r2SCAN+rVV10 gives bis(ethylcyclopentadienyl)ruthenium adsorbed on a full inhibitor layer of iodoethane (bound by EtI → C2H5* + I*; 2.7 per nm²) on clean (111) facet of Cu (surface cell area 1.48 nm²) (remark: not checked against measurements) an E_ads of the molecule (negative = bound) of -0.73 eV. rev-vdW-DF2//r2SCAN+rVV10 predicts that tetrakis(dimethylamido)hafnium adsorbed on a full inhibitor layer of tris(dimethylamino)(methyl)silane (bound by SiMe(NMe2)3 + H* → SiC5H15N2* + C2H7N; 1.4 per nm²) on amorphous SiO2 surface with an OH density of 4.1 nm⁻² (surface cell area 1.45 nm²) (remark: not checked against measurements; one patch of a glass that a learned potential made; the slab has a lower form) has an E_ads of the molecule (negative = bound) of -0.82 eV. HSE06-D3(BJ)//r2SCAN+rVV10 predicts that bis(ethylcyclopentadienyl)ruthenium adsorbed on a full inhibitor layer of butylphosphonic acid (bound by BuPO3H2 + OH* → PC4H10O3* + H2O; 4.5 per nm²) on hydroxylated monoclinic ZrO2 (-111) surface with a bridging OH density of 4.5 nm⁻² (surface cell area 1.33 nm²) (remark: not checked against measurements; the reference layer relaxed to a lower form) has an E_ads of the molecule (negative = bound) of -0.78 eV. rev-vdW-DF2//r2SCAN+rVV10 gives tetrakis(dimethylamido)hafnium adsorbed on a full inhibitor layer of hexanethiol (bound by HexSH → C6H13S* + ½ H2; 5.7 per nm²), less one molecule per cell, on clean (0001) facet of Ru (surface cell area 1.57 nm²) (remark: not checked against measurements) an E_ads of the molecule (negative = bound) of -0.65 eV. RPBE//r2SCAN+rVV10 predicts that H2 adsorbed on a full inhibitor layer of trimethoxy(propyl)silane (bound by Si(nPr)(OMe)3 → SiC5H13O2* + CH2O* + ½ H2; 2.0 per nm²) on clean (110) facet of W (surface cell area 1.48 nm²) (remark: r2SCAN+rVV10 missed its lab check on layers' densities and losses; the reference surface relaxed to a lower form) has an E_ads of the molecule (negative = bound) of 0.04 eV. HSE06-D3(BJ)//r2SCAN+rVV10 predicts that tetrakis(dimethylamido)hafnium adsorbed on a full inhibitor layer of trichloro(propyl)silane (bound by Si(nPr)Cl3 + H* → SiC3H7Cl2* + HCl; 2.5 per nm²) on amorphous HfO2 surface with an OH density of 6.7 nm⁻² (surface cell area 1.19 nm²) (remark: not checked against measurements; one patch of a glass that a learned potential made) has an E_ads of the molecule (negative = bound) of -0.94 eV. ωB97M-V//r2SCAN+rVV10 gives butanethiol adsorbed on amorphous Ta2O5 with 4.7 OH per nm² (1.27 nm² cell) (remark: not checked against measurements; one patch of a glass that a learned potential made; the slab has a lower form) an E_ads of the molecule (negative = bound) of -1.31 eV. r2SCAN+rVV10 predicts that tetrakis(dimethylamido)molybdenum adsorbed on a full inhibitor layer of (dimethylamino)trimethylsilane (bound by SiMe3(NMe2) → SiC5H14N* + ½ H2; 2.0 per nm²), less one molecule per cell, on clean (110) facet of Mo (surface cell area 1.54 nm²) (remark: not checked against measurements) has an E_ads of the molecule (negative = bound) of -3.10 eV. rev-vdW-DF2//r2SCAN+rVV10 gives RuO4 adsorbed on a full inhibitor layer of ethanol (bound by EtOH → C2H5O* + ½ H2; 6.7 per nm²), less one molecule per cell, on bare TiN(100) (1.78 nm² cell) (remark: not checked against measurements) an E_ads of the molecule (negative = bound) of -5.25 eV. rev-vdW-DF2//r2SCAN+rVV10 predicts that Mo(CO)6 adsorbed on a full inhibitor layer of hexafluoroacetylacetone (enol) (bound by Hhfac + NH2* → C5HO2F6* + NH3; 1.7 per nm²) on amorphous Si3N4, surface groups: 4.3 NH2/nm² + 4.3 NH/nm² (surface cell area 1.16 nm²) (remark: not checked against measurements; one patch of a glass that a learned potential made; the slab has a lower form) has an E_ads of the molecule (negative = bound) of -0.36 eV. r2SCAN+rVV10 gives tetrakis(dimethylamido)hafnium adsorbed on a full inhibitor layer of aniline (bound by aniline → C6H6N* + H*; 4.5 per nm²) on clean (001) surface of C54-type TiSi2 (surface cell area 1.57 nm²) (remark: not checked against measurements; the slab has a lower form) an E_ads of the molecule (negative = bound) of -0.65 eV. optB88-vdW//r2SCAN+rVV10 gives BCl3 adsorbed on H-terminated Si(110) (one H per top-layer Si atom) (surface cell area 1.25 nm²) (remark: not checked against measurements) an E_ads of the molecule (negative = bound) of -0.39 eV. rev-vdW-DF2//r2SCAN+rVV10 predicts that MoO2Cl2 adsorbed on bare Si-Co-Si-terminated CoSi2(111) surface (surface cell area 1.10 nm²) (remark: not checked against measurements; the adsorbed molecule has a nearly broken bond) has an E_ads of the molecule (negative = bound) of -2.77 eV. rev-vdW-DF2//r2SCAN+rVV10 predicts that butanethiol adsorbed on OH-covered Cu2O(100) (5.6 bridging OH per nm²), a model for native Cu oxide (surface cell area 1.43 nm²) (remark: not checked against measurements) has an E_ads of the molecule (negative = bound) of -0.67 eV. RPBE//r2SCAN+rVV10 gives HfCl4 adsorbed on bare WC(0001), ending in W (surface cell area 0.88 nm²) (remark: not checked against measurements; a lower, reacted state exists; the adsorbed molecule has a nearly broken bond) an E_ads of the molecule (negative = bound) of -0.66 eV. optB88-vdW//r2SCAN+rVV10 predicts that tetrakis(dimethylamido)hafnium adsorbed on a full inhibitor layer of acetic acid (bound by AcOH → C2H3O2* + ½ H2; 6.8 per nm²), less one molecule per cell, on clean (0001) facet of Co (surface cell area 1.47 nm²) (remark: not checked against measurements; the inhibitors move aside, over an unknown barrier) has an E_ads of the molecule (negative = bound) of -0.99 eV. ωB97M-V//r2SCAN+rVV10 predicts that HfCl4 adsorbed on a full inhibitor layer of pyridine (bound by pyridine + H* → C5H6N*; 1.4 per nm²) on amorphous TiO2 surface with an OH density of 4.1 nm⁻² (surface cell area 1.46 nm²) (remark: not checked against measurements; includes a rearrangement of the surface; one patch of a glass that a learned potential made; the reference layer relaxed to a lower form) has an E_ads of the molecule (negative = bound) of -1.84 eV. r2SCAN+rVV10 gives dicarbonyl(methylcyclopentadienyl)(nitrosyl)molybdenum adsorbed on clean (111) facet of Pt (surface cell area 1.07 nm²) (remark: its electronic state is in doubt) an E_ads of the molecule (negative = bound) of -3.29 eV. r2SCAN+rVV10 gives ethanethiol adsorbed on amorphous Al2O3 surface with an OH density of 7.2 nm⁻² (surface cell area 1.11 nm²) (remark: not checked against measurements; one patch of a glass that a learned potential made; the slab has a lower form) an E_ads of the molecule (negative = bound) of -0.85 eV.